Task: estimate the PBEsol ΔSCF on r2SCAN+rVV10 geometries result for a surface Ir atom (bonded to H, O and 9 Ir; 1.2 Å below the adsorbate-free surface's top heavy atom; one of 2 alike) beside reacted H2 (split into 2 × H (on Ir)) on Ir(111)-(2×2)-O (θ = 1/4, fcc sites) (coverage 0.98 per nm²) (remark: other products may be lower).
Answer: Ir 4f7/2 core-level binding energy relative to E_F (calibrated against one experimental peak) 60.67 eV and Ir 4f7/2 core-level shift with respect to the substrate line -0.14 eV